Σ7 (321)[-111] symmetric tilt grain boundary in fcc Cu, tension normal to the boundary at 0 K, lateral lattice fixed, 50-site bicrystal, minimum width 4.4 Å, boundary spacing 12 Å, 450 eV cutoff / PBEsol (remark: not checked against measurements; usually a few % past an instability) / theoretical tensile strength from the maximum of the normal stress–strain curve 17.7 GPa